Computed values

crystal & symmetry & functional & average distance d$_{avg}$ from Ba to the 14 nearest atoms [Å] & average distance d$_{avg}$ from Sr to the 14 nearest atoms [Å] \\
\hline
BaSrBi$_{10}$ & C2/m & DFT-PBEsol & 3.775 & 3.730 \\